Within SG4, the (100) BaSrSi surface (space group Pnma) (12.6 Å film) is found to have a conduction band minimum below the vacuum level of 1.57 eV.

the (10-11) NaMnCl3 surface (space group R-3) (16.2 Å film) was studied in HSE06, where its conduction band minimum below the vacuum level equals 2.09 eV.

Within r2SCAN+rVV10, an ultrathin sheet of CrAlSe3 (space group P2_1/m) (2 layers) is found to have a conduction band minimum below the vacuum level of 4.81 eV.

The (11-20) surface of CsHgTlCl6 (space group P312) (13.7 Å film) was studied in PBEsol, where its conduction band minimum below the vacuum level equals 4.94 eV.

Within rMS-RPBEl, a sheet of NiRe2O8 (space group P-3m1) (2 layers) is found to have a conduction band minimum below the vacuum level of 5.23 eV.

the (11-20) K4BeP2 surface (space group R-3m) (8.3 Å film) was studied in r2SCAN, where its conduction band minimum below the vacuum level equals 2.11 eV.

Within HISS, a (001) slab of ferropseudobrookite (FeTi2O5) (10.0 Å film) is found to have a conduction band minimum below the vacuum level of 2.84 eV.

The (001) surface of orthorhombic TlO4Cl (space group Pnma) (11.2 Å film) was studied in PBEsol, where its conduction band minimum below the vacuum level equals 2.61 eV.

Within HSE06, the (010) Cd3HgS3Se surface (space group Cm) (8.4 Å film) is found to have a conduction band minimum below the vacuum level of 4.10 eV.

the (101) ScCuOS surface (space group P4/nmm) (9.9 Å film) was studied in LDA, where its conduction band minimum below the vacuum level equals 3.53 eV.

Within HSE06, the (100) surface of Na3VBr6 (space group C2) (6.7 Å film) (remark: doubtful: this k-mesh is coarse for a metal) is found to have a conduction band minimum below the vacuum level of 4.38 eV.

The (100) surface of InAl2Sb3 (space group C2) (20.0 Å film) was studied in MS-PBEl, where its conduction band minimum below the vacuum level equals 3.86 eV.

Within PBEsol, the (11-20) Al4AsSb3 surface (space group P3m1) (6.4 Å film) is found to have a conduction band minimum below the vacuum level of 4.57 eV.

the (100) ZrSnO4 surface (space group I-4m2) (4.0 Å film) was studied in HISS+SOC, where its conduction band minimum below the vacuum level equals 4.14 eV.

Within HSE06, a (100) film of HgTlCl (about 9 Å thick (on the ordered crystal's own axes)) is found to have a conduction band minimum below the vacuum level of 3.68 eV.

Within N12, the (110) Ba4PoI4 surface (space group C2/m) (9.2 Å film) is found to have a conduction band minimum below the vacuum level of 2.21 eV.